formula, symmetry, theory, result
C18H26CuN4O8S2, P-1, r2SCAN+rVV10, C 2p PDOS per atom integrated over occupied states 2.8; occupied C 2p band centre relative to the VBM -5.41 eV; O 2p PDOS per atom integrated over occupied states 4.8; occupied O 2p band centre relative to the VBM -3.76 eV; S 3p PDOS per atom integrated over occupied states 1.5; occupied S 3p band centre relative to the VBM -7.11 eV
TiNb14Mo, Cmmm, DFT-r2SCAN, electric field gradient Vzz at Ti -0.52 ×10²¹ V/m²; EFG asymmetry parameter η at the Ti site 0.11; magnitude of the Ti quadrupole coupling constant 3.09 MHz; max. NQR freq. (Ti) 0.661 MHz; electric field gradient Vzz at Mo -1.16 ×10²¹ V/m²; EFG asymmetry parameter η at the Mo site 0.14
YAu7Ga5, Imm2, DFT-r2SCAN, ρ × λ (worst axis) 27.7 ×10⁻¹⁶ Ω m²
Sc2Ru5AlSi2, P4/mbm, DFT-r2SCAN, interband ε2 at 0.5 eV 51; interband ε2 at 0.75 eV 20; interband ε2 at 1 eV 19; interband ε2 at 1.25 eV 15; interband ε2 at 1.5 eV 12; interband ε2 at 2 eV 15